First-principles data

When PbH4O2BrCl in Cm is calculated with DFT-PBEsol, the ρ_calc is 3.460 g/cm3, the mean nearest-neighbour (NN) spacing is 1.434 angstrom, the lattice parameter a is 9.349 angstrom, the b-axis length is 9.213 angstrom, the cell parameter along the c axis is 4.280 angstrom and the conventional unit cell angle β is 111.0 °.